Computed values

r²SCAN+D3(BJ) predicts that a 2D slab of Sb3Se4 (C2/m) (2-layer) (remark: doubtful: two programs disagree under rev-vdW-DF2) has an energy of cleavage of 0.24 J m⁻².
GAM predicts that Pt2CuAl (P4/mmm) has a near-Fermi-level density of states (DOS, window half-width ≈ 0.4 eV) of 0.230 states/eV per atom.